Calculated properties

compound  symmetry  case  method  remark  result
Mo(110), with half a layer of O in threefold hollows (2×1), then modified (added Cl: 7.2 per nm²)  -  recoil ejection of Cl from the surface, outermost Cl atom with 3 Cl-Mo bonds to the surface, 3.317 eV recoil along the outward surface normal, 1.12 nm² cell, 0 K, single trajectory  r2SCAN molecular dynamics  the fragment may still share charge with the slab where its flight was stopped  spin moment inside the atomic spheres of the chlorine at 13.99 fs 0.00 μ_B; spin moment inside the atomic spheres of the chlorine at 26.3 fs 0.00 μ_B; spin moment inside the atomic spheres of the chlorine at 43.5 fs 0.00 μ_B; spin moment inside the atomic spheres of the chlorine at 64.5 fs 0.00 μ_B; spin moment inside the atomic spheres of the chlorine at 85.5 fs 0.33 μ_B
Q³ α-cristobalite SiO2(101) surface (4.9 SiOH nm⁻²)  -  band of the rock of CH3 bonded to C (the lower in wavenumber of 2 such; 2 modes per cell) at the reacting site after the step O-H* + Hf(MeCp)2Me(OMe) → O-Hf(MeCp)2Me* + MeOH, slab model with a cell area of 1.6 nm²  DFT-PBEsol  not checked against measurements; the product may have lower forms; rough, from few k-points  in-plane infrared intensity I_x + I_y per cell 4.3 km/mol
atomic N adsorbed on hydroxylated α-Al2O3(0001), with 5.1 terminal OH and 5.1 bridging OH per nm²  -  θ = 0.73 nm⁻²  r2SCAN+rVV10  at best metastable, as a reacted form is lower in r2SCAN+rVV10  adsorption-induced deformation energy of the surface 0.02 eV; interaction energy of the strained adsorbate and surface in the distortion/interaction analysis -0.15 eV; ΔE_c,nl on adsorption (nonlocal dispersion term) -0.08 eV; zero-point energy change upon adsorption (ΔZPE) 0.02 eV; harmonic wavenumber of the highest-frequency adsorbate mode 100 cm-1
baddeleyite-type HfO2  -  Si-on-Hf substitution adjacent to a S-on-O substitution, charge +1, spin 1/2, on the O site with 4 Hf at a mean 2.20 Å, about C1 symmetry, nucleus: Si with 4 O at 1.66 to 1.83 Å and 1 S at 2.18 Å, part of the defect, 2.18 Å from the atom with the most spin  r2SCAN on HSE06 geometries  this charge is never the stable one  atomic spin population (Voronoi partitioning) -0.006 electrons
AlN  -  Mg-on-Al substitution adjacent to a Hf-on-Al substitution, charge +1, spin 1/2, about Cs symmetry, nucleus: Hf with 5 N at 2.01 to 2.92 Å, part of the defect, 5.03 Å from the atom with the most spin  r2SCAN on HSE06 geometries  the isotropic part lacks core polarization  isotropic hyperfine coupling constant of ¹⁷⁷Hf 4.89 MHz; ¹⁷⁷Hf dipolar HFC A_dip (A∥ = A_iso + 2A_dip) 0.61 MHz
the fourth transition state in the aqueous cleavage of the Si-N bond of Si(NH2)3-N(SiH3)2 (a cluster model of silicon nitride) by water (helped by acetic acid)  -  3 further explicit waters, etchant at 1 mol/L, associative path; at this point: Si-N breaks  ωB97M-V/SMD//B3LYP-D4  -  Wiberg bond order between the central Si and the leaving N 0.20; IAO charge on the central Si atom 1.75 e; IAO charge on the leaving N -1.15 e
amorphous gallium-zinc oxide (2:1 Ga:Zn)  -  Zn atom (bonded to 4 O; 2.54 Å from the defect) at interstitial H (charge +1; as a hydroxyl; nearest metals Zn at 2.4 Å, Zn at 2.5 Å, Ga at 2.6 Å, Zn at 2.7 Å and Ga at 3.0 Å)  DFT-r2SCAN  not checked against measurements; a learned potential made the glass; includes a lasting rearrangement of the glass; without the cell's charged background, about 0.2 eV higher per unit of positive charge; with the core hole its sign may differ  initial-state Zn 1s core-level binding energy shift relative to the Zn average in the defect-free film -0.16 eV; defect-induced initial-state shift in the Zn 1s binding energy of the same atom -0.02 eV
TaN  Fm-3m, No. 225  freestanding (100) thin film (t = 2.2 nm), decomposed using atomic-sphere projections, conduction along [011] at 300 K, film of 10 atomic planes  DFT-r2SCAN  -  ballistic conductance projected onto layer 7 from the top (Ta + N), normalized to the total 8.7 %; ballistic conductance projected onto layer 8 from the top (Ta + N), normalized to the total 9.5 %; ballistic conductance projected onto layer 9 from the top (Ta + N), normalized to the total 11.4 %; ballistic conductance projected onto layer 10 from the top (Ta + N), normalized to the total 10.9 %
β-Ga2O3  C2/m, No. 12  interstitial H atom adjacent to a Be-on-Ga substitution, charge +1, spin 1/2, on the Ga site with 4 O at a mean 1.84 Å, about C1 symmetry, nucleus: Be with 4 O at 1.58 to 1.79 Å, part of the defect, 1.73 Å from the atom with the most spin  DFT-HSE06  -  site-projected net spin of p character (PAW sphere) -0.006 electrons
amorphous indium-zinc oxide (2:1 In:Zn)  -  O atom (of a hydroxyl; neighbours In at 2.18 Å (which has 5 O), In at 2.22 Å (4 O), In at 2.59 Å (6 O); H at 0.991 Å; 0.99 Å from the defect) at an O vacancy holding two H (charge +2; as one H on metal and a hydroxyl; the missing O was bonded to 4 In; nearest metals In at 1.9 Å, In at 2.4 Å, In at 2.5 Å, In at 2.9 Å and Zn at 3.5 Å)  HSE06 ΔSCF on r2SCAN geometries  a learned potential made the glass; without the cell's charged background, about 0.2 eV higher per unit of positive charge  O 1s core-level shift (CLS) from the mean O binding energy in the pristine film 1.41 eV
an O vacancy near the interface of amorphous Y2O3 on amorphous SiO2  -  5.3 Å into the amorphous Y2O3 from interface 1, at a site bonded to 3 Y  DFT-HSE06  one site in one model; this method missed its lab check  (+1/0) charge transition level above the VBM of amorphous Y2O3 4.07 eV; (+1/0) charge transition level below the CBM of amorphous Y2O3 1.08 eV; (+1/0) charge transition level above the VBM of amorphous SiO2 5.69 eV; (+1/0) charge transition level below the CBM of amorphous SiO2 1.78 eV
amorphous phase of In-Ga-Zn-O with 1:4:1 cation stoichiometry  -  Ga atom (bonded to 4 O; 3.60 Å from the defect) at interstitial H (charge -1; as H on metal; nearest metals Ga at 1.6 Å, Zn at 2.7 Å, Ga at 3.1 Å, Ga at 3.2 Å and Zn at 3.3 Å)  LAK on r2SCAN geometries  such values missed their lab check; a learned potential made the glass; usually not the lowest form at this charge; the sign means little, as η is near 1  ⁷¹Ga C_Q 12.8 MHz
CH3CH(CH3)OH* → CH3CH(CH3)O* + H* on Ru(0001) precovered with 2.9 tmm nm⁻²  -  1.02 nm² cell, tmm: trimethylenemethane  harmonic transition-state theory on r2SCAN+rVV10//rev-vdW-DF2  the same calculation in rev-vdW-DF2 missed its lab check on clean surfaces' barriers; may be too fast, as any rise to the separated fragments isn't counted  200 °C forward rate constant, log10(k/s⁻¹) 4.2; 300 °C forward rate constant, log10(k/s⁻¹) 5.3; 400 °C forward rate constant, log10(k/s⁻¹) 6.2; log₁₀ of the reaction probability per gas-surface collision at 300 °C, without blocking by the layer -7.1
added Mn atom in a-SiCN:H (H content 39 at.%)  -  cell average, taking the minimum-energy configuration from each cell  PBEsol on r2SCAN geometries  not checked against measurements; the glass is a bond-switching model  trap level E_t − E_v (+2/+1) 0.95 eV; trap level E_t − E_v (+1/0) 1.07 eV
bare GaAs(110) surface  -  band of the rock of CH3 bonded to Si (mixed with the antisymmetric Si-C stretch of CH3 bonded to Si; the 2nd highest in wavenumber of 3 such; 2 modes per cell) at the reacting site after the step SiMe3(NMe2) → SiMe3* + NMe2*, slab model with a cell area of 1.4 nm²  r2SCAN+rVV10  the product may have lower forms  intensity-weighted average harmonic wavenumber 751 cm-1; harmonic wavenumber after deuteration (H → D) 628 cm-1
Si3N4(0001) (β phase, OH: 6.0 nm⁻², NH: 6.0 nm⁻²)  -  N atom (in C12H33N4Zr; bonded to H, 2 C and Zr; donating an H bond to O) of reacted Zr(NEtMe)4 (turned into C12H33N4Zr (with H from the slab, on O)), θ = 0.67 nm⁻²  PBEsol ΔSCF on r2SCAN+rVV10 geometries  not checked against measurements; the surface is metastable, as it has a lower form; other products may be lower  N 1s photoemission binding-energy shift ΔE_b from the N site bonded to 2 C and Zr in an isolated TEMAZr molecule 2.66 eV